PBE gives the (100) surface of CoAl [Pmmn] (6.7 Å thick) a density of states within about 0.2 eV of the Fermi level of 1.224 states/eV per atom, a spin polarisation near the Fermi level of -42.14 % and a largest spin moment on one atom of 1.259 μB.
r2SCAN gives ZrTa5C6 [P-3m1] a lattice constant a of 3.180 Å and a lattice constant c of 15.61 Å.
r2SCAN+rVV10 gives Pt3SSe5 [R3] a density of states within about 0.4 eV of the Fermi level of 0.124 states/eV per atom.
PBE predicts that CePtSi2 [Cmcm] has a net magnetic moment of 0.09 μB/atom.
PBEsol gives Bi replacing Se in WMoSeTe3 [P3m1] (1-in-4 replacement) a computed widest gap near the Fermi level of 0.389 eV and a computed gap between filled and empty levels of 0.000 eV.
PBE predicts that a neutral Al vacancy in ReO3-type AlF3 (32-atom supercell) has a mean outward shift of the defect site's first shell of neighbours of 0.022 Å and a largest shift of a host atom of 0.022 Å.
PET-OMat-S (machine-learned potential) predicts that the (100) surface of Ti2CSi [Pmn2_1] (4.5 Å thick) has a surface energy of 2.15 J/m2.
B3LYP gives the (11-20) surface of LiCuS [P6_3/mmc] (7.8 Å thick) a computed band gap of 3.86 eV. Measurements on LiCuS (phase not stated) find an optical gap of 2.5 eV (forbidden direct transition assumed, sputtered film, optical transmission and reflection).